Computed values

hexagonal Ta5N6 in #193, Na_i diffusion by DFT-r2SCAN -> net Bader charge of the Na atom in the transition state 0.82 e, magnetic moment of Na at the transition state 0 μ_B, defect relaxation volume in the saddle-point configuration 13.6 Å3, shortest Na-N interatomic distance at the saddle point 2.16 Å, shortest Na-Ta interatomic distance at the saddle point 2.74 Å
interstitial O near the interface of SiO2 on Si0.5Ge0.5(001) strained to Si, 0.9 Å into the Si0.5Ge0.5 from interface 2, bonded to 1 Ge + 1 Si at charge 0, bonded to 2 Si at charge -2 by DFT-HSE06 (remark: one site in one model; shallow levels aren't counted) -> stable charge state across the Si0.5Ge0.5 band gap 0.00 e
the reaction SiH3Cl* → SiH3* + Cl* on Si-terminated CoSi2(111) precovered with 5.4 Co per nm², 1.12 nm² cell by rev-vdW-DF2 (remark: this method missed its lab check on clean surfaces' barriers; an adsorbed state may be short-lived; it may split as it lands; the barrier may be too low, as DFT didn't follow the whole path) -> intrinsic activation energy of the surface step, from the adsorbed reactant 0.57 eV
Mg-Sn co-doped wurtzite GaN with 16.7% Mg and 16.7% Sn on the cation sites, 0 GPa, Ga32Mg8Sn8N48 quasirandom supercell, single configuration by DFT (LDA) (remark: the same calculation in r2SCAN+rVV10 missed its lab check) -> in-plane optical dielectric constant (perpendicular to c) 6.15, ε_∞ parallel to c 6.39